First-principles data

DFT (r2SCAN) gives La6Ru6Zn2Cd [Immm, no. 71] a mean Cd–neighbor distance (4 nearest neighbors) of 2.827 Å.

DFT (r2SCAN) gives a MnNi5(10-10) slab [P-62m, no. 189] (film 14.8 angstroms in thickness) an electronic DOS in a window of about ±0.2 eV centered on the Fermi energy of 0.825 states/eV per atom, a spin polarisation of the electronic states near the Fermi level of -62.45 % and a largest atomic spin magnetic moment of 3.636 μ_B.

hybrid DFT (HSE06) predicts that Fe substituting for Ru in La2RuNi3Si4 [P-4m2] (1 in 4) has an electronic DOS in a window of about ±0.4 eV centered on the Fermi energy of 0.336 states/eV per atom.

DFT-PBEsol gives RuPdGa2 [P4/mmm, no. 123] a Debye temperature from elastic wave velocities of 361.3 K.

DFT (r2SCAN) predicts that a neutral Al vacancy (site 1 of 2) in Hf4Ta2Al3C3 [C2/c, no. 15] (24-atom supercell) has an electronic DOS in a window of about ±0.4 eV centered on the Fermi energy of 0.437 states/eV per atom.

r2SCAN+rVV10 gives a TaNiP(100) slab [Pnma, no. 62] (film 12.1 angstroms in thickness) a work function φ of 5.05 eV.

HISS gives a SrPdSb(11-20) slab [P63/mmc, no. 194] (film 6.7 angstroms in thickness) an electronic DOS in a window of about ±0.4 eV centered on the Fermi energy of 0.578 states/eV per atom.

DFT (LDA) gives a film, in (110) orientation, of MoMn2Al (approximately 8 Å thick, with In on the outermost Al sites) a work function φ of 4.58 eV.

DFT (r2SCAN) gives a CeRu4Sn6(001) slab [I-42m, no. 121] (film 4.9 angstroms in thickness) an average nearest-neighbor distance of 2.772 Å, a distance between the top and bottom atomic planes of the slab of 3.758 Å and a shortest interatomic distance of 2.707 Å.

hybrid DFT (HSE06) predicts that TaCo2Ga [Fm-3m, no. 225] has an electronic DOS in a window of about ±0.2 eV centered on the Fermi energy of 0.154 states/eV per atom, a spin polarisation of the electronic states near the Fermi level of 67.72 % and a largest atomic spin magnetic moment of 1.323 μ_B.

vdW-DF-cx gives a Mg6MnGa2(10-10) slab [P-62m, no. 189] (film 13.9 angstroms in thickness) (remark: not the ground state) a work function φ of 3.88 eV.

BEEF-vdW predicts that an YZrZn2(110) slab [Fm-3m, no. 225] (film 4.8 angstroms in thickness) has a theoretical E_gap of 0.00 eV.